compound  space group  system  method  remark  result
orthorhombic Nb2C(0 1 0)  Pnma  9.2-Å-thick slab  r2SCAN+SOC  -  vacuum work function 3.3 eV
triclinic HSbS2  P-1  neutral Sb vacancy, periodic cell with 32 atoms  DD-RSH-CAM  -  net magnetic moment of the simulation cell (spin only) 1 μB; largest local spin magnetic moment μ_spin 0.185 μB
tetragonal CdInAlSe4  I-4  substitutional Cl on the Se site, on 1 of 20 sublattice sites  r2SCAN+D3(BJ)  doubtful: the moment doesn't fit the electron count, so bands are partly filled on this k-mesh  net magnetic moment of the simulation cell (spin only) 0.750 μB; largest local spin magnetic moment μ_spin 0.204 μB
rhombohedral Ir4Ni(10-11)  R-3m  9.3-Å-thick slab  vdW-DF  -  density of states within about 0.2 eV of the Fermi energy 1.438 states/eV per atom
TlCu3Se2  -  (100) film, about 14 Å thick, with S for the outermost Se  PBEsol  -  electron affinity (EA) 3.8 eV
monoclinic In3Al3As4Sb2  Cm  neutral native Sb interstitial, 36 atoms per supercell, pure elements as reference  HSE06  doubtful: it includes the strain energy of another functional's geometry  E_f 3.5 eV
orthorhombic Cr3Au5  Cmmm  -  r2SCAN+rVV10  not the ground state  formation energy from the elements 0.0 eV/atom
orthorhombic CN  Pnnm  substitutional Ni on the N site, on 1 of 24 sublattice sites  r2SCAN+rVV10  -  energy of substitution 4.2 eV
hexagonal Ru3Ir(11-20)  P-6m2  5.4-Å-thick slab  r2SCAN  -  average distance from each atom to its closest neighbor 2.513 Å; slab thickness between the outermost nuclei 3.832 Å; shortest interatomic contact 2.465 Å
monoclinic Al2Te2ClBr  Cm  neutral Cl vacancy, periodic cell with 36 atoms  rVV10  -  net magnetic moment of the simulation cell (spin only) 1 μB; largest local spin magnetic moment μ_spin 0.314 μB
rhombohedral Zn2Cr3AlSe8  R-3m  neutral Se vacancy (next to 1 Al, 2 Cr and 1 Zn), 28 atoms per supercell, pure elements as reference  r2SCAN  -  E_f 3.2 eV
hexagonal ZnMoN2(11-20)  P63/mmc  5.8-Å-thick slab  r2SCAN+rVV10  -  ionization energy 4.1 eV
CrGaF4  C2/c  -  r2SCAN  doubtful  theoretical largest energy gap near the Fermi level 1.252 eV; theoretical HOMO-LUMO energy gap ΔE_HL 1.252 eV
monoclinic CaMgF4(0 0 1)  C2/c  7.8-Å-thick slab  GAM  doubtful: it includes the strain energy of another functional's geometry  surface formation energy 0.6 J/m^2
Rh2Co3  R-3m  (10-11) surface, 4.5 Å film  PBEsol+DMFT  -  largest local d moment surviving at long times in the paramagnet 1.461 μB; maximum instantaneous local moment of a d shell 1.843 μB; quasiparticle mass renormalisation 2.902
tetragonal Pt2CuZn  P4/mmm  neutral antisite Zn on the Pt sublattice, periodic cell with 32 atoms  r2SCAN  -  density of states within about 0.4 eV of the Fermi energy 0.403 states/eV per atom
monoclinic Mg2Ir3Zn6(1 0 0)  C2/m  8.6-Å-thick slab  optB86b-vdW  -  vacuum work function 4.1 eV
tetragonal La2YRh4Sb3  P-4m2  neutral antisite Rh on the Sb sublattice (5-fold site), periodic cell with 30 atoms  HSE03  -  density of states within about 0.4 eV of the Fermi energy 0.539 states/eV per atom
InGaAs2  P-4m2  neutral Ga-on-In antisite, 32-atom cell, from the pure elements  PBEsol  -  E_f -0.2 eV
tetragonal La3YGa4  P4/mmm  neutral antisite Ga on the La sublattice (8-fold site), periodic cell with 32 atoms  r2SCAN  -  density of states within about 0.4 eV of the Fermi energy 0.611 states/eV per atom
orthorhombic In3Ga3As4Sb2  Pmm2  neutral antisite Sb on the Ga sublattice (site 3 of 3), periodic cell with 24 atoms  N12  -  theoretical HOMO-LUMO energy gap ΔE_HL 0.000 eV
orthorhombic Ba5P4(0 0 1)  Cmce  12.5-Å-thick slab  HSE12s  -  electron affinity (EA) 1.2 eV
Ba3Sr3Mg2  Immm  (010) surface, 8.9 Å film  SG4  doubtful: it includes the strain energy of another functional's geometry  surface formation energy 0.4 J/m^2
Hf2NbVN4  Cm  -  r2SCAN  -  cell volume per atom 11 A^3/atom
monoclinic Hf5ZrN5  C2/m  -  HSE12  -  density of states within about 0.4 eV of the Fermi energy 0.275 states/eV per atom
orthorhombic Ni3Cu(1 0 0)  Imm2  7.4-Å-thick slab  PBEsol  -  theoretical band-gap energy 0.0 eV
orthorhombic IrNiCu2Al4  Cmm2  neutral antisite Ir on the Cu sublattice, periodic cell with 32 atoms  r2SCAN+rVV10  -  density of states within about 0.4 eV of the Fermi energy 0.207 states/eV per atom
monoclinic NbSi3C4  Pm  neutral F interstitial, 32 atoms per supercell, pure elements as reference  HSE06  doubtful: it includes the strain energy of another functional's geometry  E_f -0.2 eV
Ti2FePtSb2  I-42d  -  r2SCAN+rVV10  -  theoretical lowest direct bandgap 1.059 eV
KAg2VO4  I-42m  (100) surface, 14.5 Å film  HSE06  -  ionization energy 6.2 eV
monoclinic SnGe3Se3Te(0 1 0)  Cm  6.1-Å-thick slab  PBEsol  -  ionization energy 4.7 eV
monoclinic Sr2ZnNBi  P21/m  -  PET-MAD-S 1.6+D3(BJ) (machine-learned potential)  -  formation energy from the elements -0.9 eV/atom